| Formula | Symmetry | Case | Functional | Result |
|---|---|---|---|---|
| hexagonal NaSrP | P-62m | conduction-band electrons | r²SCAN with spin–orbit coupling | largest ratio of power factor to scattering time at 300 K 3.9 ×10¹⁰ W/(m K² s); largest ratio of power factor to scattering time at 600 K 12 ×10¹⁰ W/(m K² s); largest ratio of power factor to scattering time at 900 K 23 ×10¹⁰ W/(m K² s) |
| monoclinic Sr(IO₃)₂·H₂O | C2/c | holes in the valence band | r²SCAN with spin–orbit coupling | largest ratio of power factor to scattering time at 300 K 8.2 ×10¹⁰ W/(m K² s); largest ratio of power factor to scattering time at 600 K 13 ×10¹⁰ W/(m K² s); largest ratio of power factor to scattering time at 900 K 15 ×10¹⁰ W/(m K² s) |
| Zn2Ti3O8 | C2/m | electrons | r²SCAN with spin–orbit coupling | largest ratio of power factor to scattering time at 300 K 6.3 ×10¹⁰ W/(m K² s); largest ratio of power factor to scattering time at 600 K 18 ×10¹⁰ W/(m K² s); largest ratio of power factor to scattering time at 900 K 29 ×10¹⁰ W/(m K² s) |
| Li2BaMg(PO4)2 | P-3 | electrons | HSE06 with spin–orbit coupling | peak relaxation-time-normalized power factor at 300 K with S at least 100 μV K⁻¹ in absolute value 3.0 ×10¹⁰ W/(m K² s) |